* Pt5S7Se3 [P3m1], P3m1 order with 30% unlike pairs: GGA-PBE (remark: doubtful: it includes the strain energy of another functional's geometry) total energy with respect to the P3m1 configuration with 20% unlike-atom pairs -0.033 meV/atom
* Mg2CdZnTe4 [P3m1, no. 156], ordered P3m1 structure with 40% unlike-atom pairs: GGA-PBEsol total energy with respect to the P3m1 configuration with 20% unlike-atom pairs 2.284 meV/atom
* Ge2BiGaTe5 [P3m1, no. 156], ordered P3m1 structure with 40% unlike-atom pairs: MACE-MPA-0 (machine-learned potential) (remark: doubtful: it includes the strain energy of another functional's geometry) total energy with respect to the P3m1 configuration with 20% unlike-atom pairs 1.933 meV/atom
* SnGe5Si2 [P3m1, no. 156], ordered P3m1 structure with 10% unlike-atom pairs: PET-MAD-S 1.6 (machine-learned potential) total energy with respect to the P3m1 configuration with 20% unlike-atom pairs -1.649 meV/atom
* Hf2TaNbN4 [P-6m2, no. 187], ordered P-6m2 structure with 40% unlike-atom pairs: TPSS (remark: doubtful: it includes the strain energy of another functional's geometry) total energy with respect to the P3m1 configuration with 20% unlike-atom pairs 4.478 meV/atom
* Cd2Hg3ZnTe6 [P3m1, no. 156], ordered P3m1 structure with 10% unlike-atom pairs: Stillinger-Weber (force field) total energy with respect to the P3m1 configuration with 20% unlike-atom pairs 0.060 meV/atom
* Hg4S2SeTe [P3m1, no. 156], ordered P3m1 structure with 10% unlike-atom pairs: r²SCAN total energy with respect to the P3m1 configuration with 20% unlike-atom pairs 0.151 meV/atom
* InGaAl2Sb4 [P3m1], P3m1 order with 10% unlike pairs: MACE-MPA-0 (machine-learned potential) total energy with respect to the P3m1 configuration with 20% unlike-atom pairs 0.454 meV/atom
* MgZn4O5 [P3m1, no. 156], ordered P3m1 structure with 10% unlike-atom pairs: rigid-ion Morse (force field) total energy with respect to the P3m1 configuration with 20% unlike-atom pairs 0.094 meV/atom
* Nb2Se3Te [P-3m1, no. 164], ordered P-3m1 structure with 5% unlike-atom pairs: GGA-PBE (remark: doubtful: it includes the strain energy of another functional's geometry) total energy with respect to the P3m1 configuration with 20% unlike-atom pairs 3.390 meV/atom
* MgCdZn2O4 [P3m1, no. 156], ordered P3m1 structure with 10% unlike-atom pairs: MACE-MPA-0 (machine-learned potential) total energy with respect to the P3m1 configuration with 20% unlike-atom pairs -6.400 meV/atom
* Cd4HgS5 [P63mc, no. 186]: PW91 (remark: doubtful: it includes the strain energy of another functional's geometry) total energy with respect to the P3m1 configuration with 20% unlike-atom pairs 0.328 meV/atom
* Nb2S3Se [P-6m2, no. 187], ordered P3m1 structure with 15% unlike-atom pairs: LDA (remark: doubtful: it includes the strain energy of another functional's geometry) total energy with respect to the P3m1 configuration with 20% unlike-atom pairs 4.286 meV/atom
* Ge2BiAsTe5 [P3m1, no. 156], ordered P3m1 structure with 40% unlike-atom pairs: LDA (remark: doubtful: it includes the strain energy of another functional's geometry) total energy with respect to the P3m1 configuration with 20% unlike-atom pairs 5.641 meV/atom
* MgHgZn2S4 [P3m1, no. 156], ordered P3m1 structure with 40% unlike-atom pairs: SevenNet-l3i5 (machine-learned potential) total energy with respect to the P3m1 configuration with 20% unlike-atom pairs -4.530 meV/atom
* Y2LuScO6 [P3m1], P3m1 order with 40% unlike pairs: GGA-PBE total energy with respect to the P3m1 configuration with 20% unlike-atom pairs -4.184 meV/atom
* W2SeTe3 [P-3m1, no. 164], ordered P-3m1 structure with 20% unlike-atom pairs: PBE+D3(BJ) total energy with respect to the P3m1 configuration with 20% unlike-atom pairs 1.205 meV/atom, G_H 42.69 GPa, Young's modulus (Voigt–Reuss–Hill average) 100.2 GPa, highest Γ-point phonon frequency of the simulation cell 274.9 cm^-1, Poisson's ratio ν_H in the Hill approximation 0.174
* Si2SbAsTe5 [P3m1, no. 156], ordered P3m1 structure with 10% unlike-atom pairs: MACE-MPA-0 (machine-learned potential) (remark: doubtful: it includes the strain energy of another functional's geometry) total energy with respect to the P3m1 configuration with 20% unlike-atom pairs 4.341 meV/atom
* Ge2SbAlTe5 [P3m1, no. 156], ordered P3m1 structure with 40% unlike-atom pairs: PET-MAD-S 1.6 (machine-learned potential) (remark: doubtful: it includes the strain energy of another functional's geometry) total energy with respect to the P3m1 configuration with 20% unlike-atom pairs 1.553 meV/atom
* Hf2SSe2Te [P3m1, no. 156], ordered P3m1 structure with 30% unlike-atom pairs: GGA-PBEsol (remark: doubtful: it includes the strain energy of another functional's geometry) total energy with respect to the P3m1 configuration with 20% unlike-atom pairs -2.319 meV/atom
* Cd4SSeTe2 [P3m1], P3m1 order with 10% unlike pairs: LDA (remark: doubtful: it includes the strain energy of another functional's geometry) total energy with respect to the P3m1 configuration with 20% unlike-atom pairs -0.566 meV/atom
* Cd2HgZn3Te6 [P3m1, no. 156], ordered P3m1 structure with 10% unlike-atom pairs: GGA-PBE (remark: doubtful: it includes the strain energy of another functional's geometry) total energy with respect to the P3m1 configuration with 20% unlike-atom pairs -0.548 meV/atom
* YGe2SbTe5 [P3m1], P3m1 order with 30% unlike pairs: rVV10 total energy with respect to the P3m1 configuration with 20% unlike-atom pairs 22.92 meV/atom
* In2GaAlN4 [P3m1, no. 156], ordered P3m1 structure with 10% unlike-atom pairs: GFN1-xTB (tight binding) total energy with respect to the P3m1 configuration with 20% unlike-atom pairs 44.59 meV/atom